Simulation summary

compound  space group  case  theory  result
GeSn2N4  Pm  at 6 GPa  DFT-PBEsol  conduction-band effective mass 0.16 m0
HfZr2SiO8  I-4  at 10 GPa  WC  direction-averaged hole mass mh (harmonic mean) 2.005 m0